- FrAu3S2 in P-3m1: r²SCAN+rVV10 Vzz(Fr) 11.9 ×10²¹ V/m², quadrupole asymmetry parameter for francium 0.00, Vzz(S) -0.78 ×10²¹ V/m², quadrupole asymmetry parameter for sulfur 0.00, S quadrupolar coupling magnitude 1.30 MHz, highest nuclear quadrupole resonance frequency of sulfur 0.651 MHz
- Sr5Sn3F in I4/mcm: r2SCAN meta-GGA Vzz(F) 0.54 ×10²¹ V/m², quadrupole asymmetry parameter for fluorine 0.00
- YIn3S6 in P21/m: r2SCAN meta-GGA pressure derivative of the band gap 80.9 meV/GPa, calculated band gap volume deformation potential -5.59 eV, calculated dE_g^dir/d ln V -5.64 eV, bulk modulus 69.2 GPa
- BaAu3Sn4 in P4/mmm: r2SCAN meta-GGA N(EF) with SOC 0.34 per eV per atom
- Hf5ZrRu4 in P4/mmm: r2SCAN meta-GGA average QTAIM atomic volume of Hf 14.7 Å3, average QTAIM atomic volume of Zr 20.1 Å3, average QTAIM atomic volume of Ru 21.3 Å3
- Sr2BiAmO6 in P21/c: r2SCAN meta-GGA mean Bader charge on strontium atoms 1.62 e, mean Bader charge on bismuth atoms 1.98 e, mean Bader charge on americium atoms 2.36 e, mean Bader charge on oxygen atoms -1.27 e
- CuCdGaS3 in Cm: r2SCAN meta-GGA elastic constant C46 -7.7 GPa
- La2Au7Al3 in P2/m: r2SCAN meta-GGA ε2 at 0.5 eV excluding the intraband (Drude) term 100, ε2 at 0.75 eV excluding the intraband (Drude) term 57, ε2 at 1 eV excluding the intraband (Drude) term 31, ε2 at 1.25 eV excluding the intraband (Drude) term 21, ε2 at 1.5 eV excluding the intraband (Drude) term 16, ε2 at 2 eV excluding the intraband (Drude) term 12
- Li4FeTeO6 in C2: r²SCAN+U average QTAIM atomic volume of Li 3.1 Å3, average QTAIM atomic volume of Fe 9.3 Å3, average QTAIM atomic volume of Te 8.3 Å3, average QTAIM atomic volume of O 14.0 Å3
- MgCrN2 in P63/mmc: r2SCAN meta-GGA V/N 8.7 A^3/atom
- Li3PaBr2Cl6 in C2/m: r²SCAN+rVV10 energy offset between the first and second valence bands 0.00 eV
- YPdSi3 in I4mm: r2SCAN meta-GGA Vzz(Y) 0.53 ×10²¹ V/m², quadrupole asymmetry parameter for yttrium 0.00, Vzz(Pd) -1.65 ×10²¹ V/m², quadrupole asymmetry parameter for palladium 0.00, Pd quadrupolar coupling magnitude 26.4 MHz, highest nuclear quadrupole resonance frequency of palladium 7.92 MHz
- Mg6AgGa in I4/mmm: r2SCAN meta-GGA Re(ε) at 633 nm -33, imaginary part of the dielectric function at 633 nm 16
- K3NaSe4 in Immm: r²SCAN+rVV10 mean Bader charge on potassium atoms 0.81 e, mean Bader charge on sodium atoms 0.83 e, mean Bader charge on selenium atoms -0.81 e
- BaSrSb2As2 in Pm: r²SCAN+rVV10 elastic constant C44 17.7 GPa, elastic constant C55 28.0 GPa, elastic constant C66 27.5 GPa, elastic constant C15 -5.8 GPa, elastic constant C25 -0.9 GPa, elastic constant C35 1.8 GPa
- Hf5ZrFe4 in P4/mmm: r2SCAN meta-GGA resistivity × MFP, worst axis 92.5 ×10⁻¹⁶ Ω m²